Formula, Symmetry, expt., Theory, Result
Ag1 Cu1 Sn1 Te4 Zn1, "I-4, tetragonal", -, DFT (r2SCAN), density 5.91 g/cm^3; decomposition energy (negative if stable) 0 meV/atom; E_coh per atom 2.85 eV/atom
Cl2 Co1 O8, "R-3, rhombohedral", Cl2 Co1 O8 (R-3m): density = 2.95 g/cm³, DFT (r2SCAN), density 2.90 g/cm^3; decomposition energy (negative if stable) 202 meV/atom; E_coh per atom 2.87 eV/atom
double perovskite NiMnIn2O6, -, -, r2SCAN+U, density 7.00 g/cm^3; decomposition energy (negative if stable) 43 meV/atom
O1 Sc1 Ti3, "Pm-3m, cubic", -, DFT (r2SCAN), density 4.47 g/cm^3; decomposition energy (negative if stable) 220 meV/atom; E_coh per atom 5.25 eV/atom; D(E_F) 1.01 per eV per atom